First-principles data

Calculations on the aqueous cleavage of the Si-O bond of Si(CH3)3-OSiH3 (a cluster model of a low-k organosilicate) by acid hydrolysis with H3O⁺ (3 further explicit waters, etchant at 1 mol/L, direct path with no adduct) with B3LYP-D4/C-PCM (remark: this method missed its lab check; probably too high, as the hydronium must stay beside the bond) yield a Gibbs energy rise at 25 °C (between the two points that set ωB97M-V's barrier) of 103.2 kJ/mol.